Simulation summary

unsupported 5-cation-layer HfO2 (201) slab cleaved from the antipolar Pbca phase, indexed with a = 10.0 Å, b = 5.2 Å, c = 5.0 Å, no adsorbates; r2SCAN+rVV10 (remark: not checked against measurements; it may have no barrier to the lower form; only metastable); magnitude of the lateral cation–anion polar displacement at the film's mid-thickness: 0.064 Å; magnitude of the out-of-plane cation–anion polar displacement at the film center: 0.013 Å
the Rh vacancy on fcc Rh(110), in a larger cell of 160 sites, ideal cut; RPBE (remark: not checked against measurements); formation energy E_f, bulk reference: 0.48 eV
HfCl4 on an initially clean TiO2(001) surface, anatase polymorph, 0.78 intact molecules per nm²; r2SCAN+rVV10 (remark: not checked against measurements; the real surface's reconstruction is left out; a bond of the surface opens); adsorption energy, defined as E(adsorbate/surface) − E(surface) − E(free adsorbate): -4.10 eV
extra Ge atom in amorphous fluorosilicate glass (SiOF) with 7% F, in charge state +1, mean value across supercells; r²SCAN (remark: the glass is a bond-switching model); q_Bader(Ge) at the starting point of migration: 0.81 e; total magnetic moment in the initial state of migration: 1 μ_B; Ge nearest-neighbor distance before migration: 2.16 Å; E_strain(IS) of the amorphous host, migration: 0.61 eV